Calculated properties

HSE06 predicts that an O vacancy near the interface of orthorhombic HfO2(100) on amorphous Al2O3 (interface 2, 5.8 Å deep in orthorhombic HfO2, Hf coordination 3) (remark: one site in one model; this method missed its lab check) has a 177Hf isotropic hyperfine interaction at the main spin-bearing atom, charge state -1 of -32.3 MHz.